crystal; symmetry; case; method; remark; result
matlockite-type lanthanum oxide chloride; -; electron transport; r²SCAN + SOC; -; "peak τ-scaled power factor σS²/τ at 300 K 3.8 ×10¹⁰ W/(m K² s); peak τ-scaled power factor σS²/τ at 600 K 10 ×10¹⁰ W/(m K² s); peak τ-scaled power factor σS²/τ at 900 K 16 ×10¹⁰ W/(m K² s)"
Ba₇Ge(BO₃)₆; R-3; -; r2SCAN; -; "u_rms,∥c(O, 298 K) 0.100 Å; r.m.s. amplitude of thermal vibration of O transverse to the c-axis at T = 298 K 0.106 Å"
Sr₂MnHfS₅; Cmc2₁; evaluated at temperature T = 300 K; r2SCAN; -; "cubic anharmonic force as a percentage of the harmonic force at classical thermal displacements 19; 4ph percentage of the scattering rate of heat-carrying modes 11; percent of lattice heat conduction due to interband phonon tunneling 13"
Ca2ZnSbN; P4/mmm; holes; r²SCAN + SOC; The undoped crystal's own electrons and holes change the coefficient by 10 μV/K or more up to 10²¹ per cm³ at 300 K, up to 10²¹ at 600 K and up to 10²¹ at 900 K, and the second set's often at heavier doping and lower temperature too. Those values hang on the overlap, and on giving electrons and holes the same relaxation time. r2SCAN can close a real gap. HSE06 gives these bands no gap; "thermopower at 300 K for a doping level of 1e+18 cm⁻³ 15 uV/K; thermopower at 300 K for a doping level of 1e+19 cm⁻³ 15 uV/K; thermopower at 300 K for a doping level of 1e+20 cm⁻³ 15 uV/K; thermopower at 300 K for a doping level of 1e+21 cm⁻³ 13 uV/K"
MgTaF₆; C2/m; -; r2SCAN; has imaginary modes; "lowest phonon frequency ω_min (imaginary shown as negative) -24 cm^-1; ω_max 680 cm^-1"
MnH2P2O7; C2/c; at 600 K; r²SCAN+U; -; "upper cut-off frequency enclosing 50% of the integrated spectral thermal conductivity κ(ω) for 100 nm grains 65 cm^-1; upper cut-off frequency enclosing 90% of the integrated spectral thermal conductivity κ(ω) for 100 nm grains 275 cm^-1"
Sm₂O₂(CN₂); P-3m1; electron transport; HSE06; -; "thermopower at 300 K for a doping level of 1e+18 cm⁻³ -469 uV/K; thermopower at 300 K for a doping level of 1e+19 cm⁻³ -275 uV/K; thermopower at 300 K for a doping level of 1e+20 cm⁻³ -115 uV/K; thermopower at 300 K for a doping level of 1e+21 cm⁻³ -65 uV/K"
disodium disulfate (Na₂S₂O₇); P-1; free holes; HSE06 + SOC; The holes are so heavy that they may hop rather than move in bands, which the calculation assumes; "thermopower at 300 K for a doping level of 1e+18 cm⁻³ 721 uV/K; thermopower at 300 K for a doping level of 1e+19 cm⁻³ 522 uV/K; thermopower at 300 K for a doping level of 1e+20 cm⁻³ 324 uV/K; thermopower at 300 K for a doping level of 1e+21 cm⁻³ 130 uV/K"
strontium gallium sulfide (SrGa₂S₄); Cccm; electron transport; r²SCAN + SOC; -; "thermopower at 300 K for a doping level of 1e+18 cm⁻³ -400 uV/K; thermopower at 300 K for a doping level of 1e+19 cm⁻³ -211 uV/K; thermopower at 300 K for a doping level of 1e+20 cm⁻³ -77 uV/K; thermopower at 300 K for a doping level of 1e+21 cm⁻³ -27 uV/K"
Ba₅(BO₃)₃F; Pnma; -; r2SCAN; -; "mean vibrational wavenumber of the Ba sublattice 104 cm^-1; mean vibrational wavenumber of the B sublattice 888 cm^-1; mean vibrational wavenumber of the O sublattice 425 cm^-1; mean vibrational wavenumber of the F sublattice 196 cm^-1"
BaFeSi4O10; P21212; -; r²SCAN+U; -; calculated min. direct gap 3.71 eV
Na₃AlAs₂; Ibam; -; HSE06 + SOC; -; intrinsic Seebeck coefficient at 900 K -702 uV/K